Calculated properties

According to ωB97M-V/SMD//B3LYP-D4 with 12 explicit outer waters, the ligand exchange reaction [In(H2O)6]³⁺ + NCS⁻ → [In(NCS)(H2O)5]²⁺ + H2O in water (ligand, in any protonation state: thiocyanate) (remark: this method missed its lab check; the method's mean absolute error on like measurements is 1.8 log units) has a lg K for complex formation at 25 °C of 3.4 and a standard free energy of reaction (ΔG°_r, 25 °C) of -19.6 kJ mol⁻¹.
At the transition-state theory on rev-vdW-DF2//r²SCAN+rVV10 level, the reaction [C2H5O]* + MoCl5 → Cl* + [C2H5O]MoCl4 at a full inhibitor layer of ethanol (bound by EtOH + OH* → C2H5O* + H2O; 5.4 per nm²), less one molecule per cell, on amorphous Al2O3 with 7.2 OH per nm² (1.11 nm² cell, gas at 10 Pa) (remark: not checked against measurements; in the adsorbed product the ligand only bridges to the surface; no saddle was found; one patch of a glass that a learned potential made; the products lie above the transition state; the slab has a lower form; with estimated vibrations) shows a base-10 logarithm of the per-site net rate in s⁻¹ at 250 °C, assuming no competing reactions of 2.7, a base-10 logarithm of the per-site net rate in s⁻¹ at 400 °C, assuming no competing reactions of 2.2 and a base-10 logarithm of the per-site net rate in s⁻¹ at 550 °C, assuming no competing reactions of 1.5.